DFT results

Compound	Symmetry	Case	Method	Remark	Result
trigonal ordered Al<sub>0.5</sub>In<sub>0.5</sub>SiS<sub>3</sub>	P312, no. 149	-	DFT-LDA	-	m<sub>h</sub>* (harmonic average over directions) 1.664 m₀; enthalpy of mixing ΔH<sub>mix</sub> from the P-31m end members InSiS<sub>3</sub> and AlSiS<sub>3</sub> 6.122 meV per atom
monoclinic Sc<sub>2</sub>SiGeO<sub>7</sub>	P2<sub>1</sub>, no. 4	-	DFT (PBEsol)	-	m<sub>h</sub>* (harmonic average over directions) 1.725 m₀; enthalpy of mixing ΔH<sub>mix</sub> from the P21/c end members Sc<sub>2</sub>Si<sub>2</sub>O<sub>7</sub> and Sc<sub>2</sub>Ge<sub>2</sub>O<sub>7</sub> 5.274 meV per atom
monoclinic K<sub>2</sub>SrZn<sub>2</sub>S<sub>4</sub>	C2/m, no. 12	-	PBEsol+D3(BJ)	-	m<sub>h</sub>* (harmonic average over directions) 0.916 m₀
orthorhombic Ag<sub>2</sub>SiTe<sub>3</sub>	Cmc2<sub>1</sub>, no. 36	-	DFT-LDA	-	m<sub>h</sub>* (harmonic average over directions) 0.440 m₀
tetragonal ordered Sr<sub>0.5</sub>Ca<sub>0.5</sub>Al<sub>2</sub>Po<sub>4</sub>	P422, no. 89	-	TASK	-	m<sub>h</sub>* (harmonic average over directions) 0.259 m₀
monoclinic Sr<sub>2</sub>ZrSnO<sub>6</sub>	P2<sub>1</sub>/c, no. 14	-	r²SCAN+D3(BJ)-ATM	doubtful	m<sub>h</sub>* (harmonic average over directions) 2.439 m₀
brownmillerite dicalcium aluminate	-	-	DFT (PBEsol)	doubtful	m<sub>h</sub>* (harmonic average over directions) 1.282 m₀
CdI2-type SiS2	P-3m1	sheet, 2 layers	r²SCAN+rVV10	-	m<sub>h</sub>* (harmonic average over directions) 0.336 m₀
rhombohedral ordered Zr<sub>0.75</sub>Ti<sub>0.25</sub>Se<sub>2</sub>	R-3m, no. 166	-	r²SCAN+D3(BJ)	doubtful: the gap is so narrow that the bands may be inverted	m<sub>h</sub>* (harmonic average over directions) 0.244 m₀
orthorhombic ordered Rb<sub>0.6</sub>Li<sub>0.4</sub>I	Immm, no. 71	-	r²SCAN+D3(BJ)-ATM	-	m<sub>h</sub>* (harmonic average over directions) 0.942 m₀
rhombohedral ordered BaIn<sub>0.5</sub>Ga<sub>1.5</sub>O<sub>4</sub>	R-3m, no. 166	-	PBEsol+D3	doubtful	m<sub>h</sub>* (harmonic average over directions) 2.908 m₀
SnTaNbO6	Cm	-	DFT-LDA	doubtful	m<sub>h</sub>* (harmonic average over directions) 2.587 m₀
Mo5S3Se7	Cm	sheet, 2 layers	DFT-LDA	-	m<sub>h</sub>* (harmonic average over directions) 1.154 m₀
SrCaRuH6	F-43m	-	DFT (PBEsol)	doubtful	m<sub>h</sub>* (harmonic average over directions) 8.634 m₀
monoclinic In<sub>2</sub>AsPS<sub>4</sub>Se<sub>4</sub>	C2, no. 5	-	DFT (r2SCAN)	-	m<sub>h</sub>* (harmonic average over directions) 0.804 m₀; enthalpy of mixing ΔH<sub>mix</sub> from the C2 end members InPS<sub>2</sub>Se<sub>2</sub> and InAsS<sub>2</sub>Se<sub>2</sub> 0.758 meV per atom
Rb2PbCd2Se4	C2/m	-	DFT (r2SCAN)	doubtful	m<sub>h</sub>* (harmonic average over directions) 1.041 m₀
monoclinic ordered MoS<sub>1.25</sub>Se<sub>0.5</sub>Te<sub>0.25</sub>	Pm, no. 6	ultrathin sheet, 3-layer	rVV10	-	m<sub>h</sub>* (harmonic average over directions) 1.329 m₀
rhombohedral scandium(III) telluride	R-3c, no. 167	-	OFR2	-	m<sub>h</sub>* (harmonic average over directions) 0.188 m₀
orthorhombic calcium orthogermanate	Fddd, no. 70	-	DFT (r2SCAN)	-	m<sub>h</sub>* (harmonic average over directions) 1.617 m₀; VRH shear modulus G 44.88 GPa; E<sub>VRH</sub> 117.3 GPa; ν<sub>H</sub> 0.307; longitudinal sound velocity v<sub>l</sub> (polycrystalline) 6.607 km/s; speed of sound (shear waves, polycrystal) 3.487 km/s
orthorhombic Ag<sub>2</sub>GeTe<sub>3</sub>	Cmc2<sub>1</sub>, no. 36	-	DFT (r2SCAN)	doubtful: the gap is so narrow that the bands may be inverted	m<sub>h</sub>* (harmonic average over directions) 0.267 m₀
RbYTlInI6	R3	-	DFT (PBEsol)	-	m<sub>h</sub>* (harmonic average over directions) 0.842 m₀; VRH shear modulus G 2.33 GPa; E<sub>VRH</sub> 6.56 GPa; elastic constant C<sub>11</sub> 16.82 GPa; elastic constant C<sub>12</sub> 14.22 GPa; elastic constant C<sub>13</sub> 9.78 GPa
monoclinic ordered Cs<sub>0.5</sub>K<sub>0.5</sub>NaTe<sub>0.5</sub>Se<sub>0.5</sub>	Pm, no. 6	-	DFT (PBEsol)	-	m<sub>h</sub>* (harmonic average over directions) 1.050 m₀; enthalpy of mixing ΔH<sub>mix</sub> from the P21/m end members CsKNa<sub>2</sub>Te<sub>2</sub> and CsKNa<sub>2</sub>Se<sub>2</sub> 8.568 meV per atom
triclinic AgBSe<sub>2</sub>	P-1, no. 2	ultrathin sheet, 1L	r²SCAN+D3(BJ)	-	m<sub>h</sub>* (harmonic average over directions) 1.896 m₀
monoclinic ordered Zn<sub>0.5</sub>Cd<sub>0.5</sub>GeN<sub>2</sub>	Pc, no. 7	-	DFT (r2SCAN)	-	m<sub>h</sub>* (harmonic average over directions) 0.510 m₀; enthalpy of mixing ΔH<sub>mix</sub> from the Pna21 end members ZnGeN<sub>2</sub> and CdGeN<sub>2</sub> 17.34 meV per atom